DFT results

[mBEEF] tetragonal MnPd8 (#139): magnetic moment per atom = 0.79 Bohr magnetons per atom